Simulation summary

Q: What does r²SCAN give for SnCd3Te3S in #8?
A: The D_calc is 5.845 g/cc, the mean nearest-neighbour (NN) spacing is 2.730 Å, the unit-cell edge length a is 31.90 Å, the cell length b is 4.346 Å, the c-axis length is 7.156 Å and the interaxial angle β in the conventional cell is 93.92 °.

Task: estimate the rev-vdW-DF2 result for SnZrSe4 in #10 (same cell size and shape as ZrPtSe4).
Answer: N(E) within ~0.2 eV of E_F 0.159 states/eV per atom

Task: estimate the r²SCAN result for NbHfF6 in #225 (-1% (111) biaxial strain).
Answer: average volume per atom 17.8 Å^3/atom

Task: estimate the r²SCAN result for marcasite FeS2 in Pnnm.
Answer: m_e* 1.55 m0

Task: estimate the MS2 result for As5P3 in #1 (ordering with P1 symmetry, 58% of pairs unlike) (remark: doubtful: it includes the strain energy of another functional's geometry).
Answer: formation energy 0.04 eV atom⁻¹

Task: estimate the GGA-PBEsol result for Ca2MgSbBi in Cmc21.
Answer: lowest Γ-point phonon frequency excluding acoustic modes (imaginary reported as negative) 44.80 1/cm

Q: What does RPA@r2SCAN give for copper(II) sulfide (CuS) in #216?
A: The energy per atom referenced to the C2/m structure is 9.10 meV atom⁻¹.

Q: What does HSE give for Mg7PbS6Se2 in #156 (same cell size and shape as CdMg7S6Se2)?
A: The m_e* is 1.15 m0.